Computed values

1. gaseous RuH(OC6H5)(C6H6): ωB97X-D3(BJ) dipole moment 5.20 D
2. gaseous IrH(CH2CHCHCH2): ωB97X-D3(BJ) dipole moment 2.57 D
3. gaseous RhF2Cl, name: chlorodifluororhodium: ωB97M-V without VV10//ωB97X-D3(BJ) dipole moment 1.66 D
4. an isolated pair of neutral Cr and Pb atoms, lowest electronic state found, positive if the Pb end is positive: scalar-relativistic r2SCAN dipole moment (0.7 Å apart) -2.05 D, dipole moment (0.8 Å apart) -1.82 D, dipole moment (0.9 Å apart) -2.17 D, dipole moment (1 Å apart) -3.34 D, dipole moment (1.1 Å apart) -4.48 D, dipole moment (1.2 Å apart) -1.08 D
5. gaseous In(SiCl3)Cl2: ωB97X-D3(BJ) dipole moment 2.19 D
6. gaseous ZnEt2(NCMe), NCMe: acetonitrile: PBE0-D3(BJ) dipole moment 5.71 D, HOMO energy -5.86 eV, calculated HOMO-LUMO gap 5.26 eV, zero-point energy 458.5 kJ/mol, standard entropy at 298 K 507 J/(mol K), harmonic wavenumber of the strongest infrared band 3016 cm-1
7. gaseous Cu(hfac)(NMe3), hfac: hexafluoroacetylacetonato: PBE0-D3(BJ) dipole moment 6.96 D, HOMO energy -5.93 eV, calculated HOMO-LUMO gap 3.99 eV, zero-point energy 500.0 kJ/mol, standard entropy at 298 K 601 J/(mol K), harmonic wavenumber of the strongest infrared band 1184 cm-1
8. gaseous SiH3CH2CH3: ωB97X-D3(BJ) dipole moment 0.87 D
9. an isolated pair of neutral Be and Ni atoms, lowest electronic state found, positive if the Ni end is positive: scalar-relativistic r2SCAN dipole moment (0.8 Å apart) -2.42 D, dipole moment (0.9 Å apart) -0.99 D, dipole moment (1 Å apart) -0.17 D, dipole moment (1.1 Å apart) 0.29 D, dipole moment (1.2 Å apart) 0.53 D, dipole moment (1.3 Å apart) 0.67 D
10. gaseous ZrCl3(OAc): PBE0-D3(BJ) dipole moment 4.51 D, HOMO energy -9.08 eV, calculated HOMO-LUMO gap 6.66 eV, zero-point energy 144.4 kJ/mol, standard entropy at 298 K 459 J/(mol K), harmonic wavenumber of the strongest infrared band 1523 cm-1
11. free pair of neutral vanadium and selenium atoms, lowest-energy state found, μ > 0 for Se(δ+) polarity: scalar-relativistic r2SCAN dipole moment (2 Å apart) -4.62 D
12. gaseous SbH, name: antimony monohydride: ωB97M-V without VV10//ωB97X-D3(BJ) dipole moment 0.21 D
13. gaseous NbF5: ωB97X-D3(BJ) dipole moment 0.01 D
14. free pair of neutral lithium and fluorine atoms, lowest-energy state found, μ > 0 for F(δ+) polarity: scalar-relativistic r2SCAN dipole moment (0.6 Å apart) 3.25 D, dipole moment (0.7 Å apart) 0.74 D, dipole moment (0.8 Å apart) -1.57 D, dipole moment (0.9 Å apart) -2.93 D, dipole moment (1 Å apart) -3.68 D, dipole moment (1.1 Å apart) -4.21 D
15. gaseous SiF(NMe2)3: PBE0-D3(BJ) dipole moment 1.85 D, HOMO energy -6.40 eV, calculated HOMO-LUMO gap 6.12 eV, zero-point energy 661.3 kJ/mol, standard entropy at 298 K 517 J/(mol K), harmonic wavenumber of the strongest infrared band 2982 cm-1
16. gaseous HfF4(NH3), name: amminetetrafluorohafnium: ωB97M-V without VV10//ωB97X-D3(BJ) dipole moment 5.60 D
17. an isolated pair of neutral Br and Cd atoms, lowest electronic state found, positive if the Cd end is positive: scalar-relativistic r2SCAN dipole moment (2.2 Å apart) 1.91 D, dipole moment (2.4 Å apart) 2.79 D
18. gaseous RhH(EtCp)(NH2): ωB97X-D3(BJ) dipole moment 2.37 D
19. gaseous Si(GeH3)F3: PBE0-D3(BJ) dipole moment 2.10 D, HOMO energy -9.27 eV, calculated HOMO-LUMO gap 8.71 eV, zero-point energy 86.5 kJ/mol, standard entropy at 298 K 351 J/(mol K), harmonic wavenumber of the strongest infrared band 957 cm-1
20. gaseous RhCl(PF3)2: PBE0-D3(BJ) dipole moment 2.56 D, HOMO energy -7.61 eV, calculated HOMO-LUMO gap 4.24 eV, zero-point energy 61.2 kJ/mol, standard entropy at 298 K 467 J/(mol K)
21. gaseous Zn(C4H11NO)(acac)2 (C4H11NO has SMILES CN(C)CCO), from the crystal with space group P-1, 2 formula units per primitive cell: rev-vdW-DF2 dipole moment 2.19 D, mean Zn-O bond length 2.152 Å, mean Zn-N bond length 2.202 Å
22. gaseous Mo(CNMe), name: (methyl isocyanide)molybdenum: ωB97M-V without VV10//ωB97X-D3(BJ) (remark: a ground state's spin is unsure) dipole moment 2.84 D
23. gaseous Ni(CH3O)(acac), acac: acetylacetonate: ωB97X-D3(BJ) dipole moment 3.73 D
24. gaseous Mo(CH3O)(OH)Br2: ωB97X-D3(BJ) dipole moment 2.77 D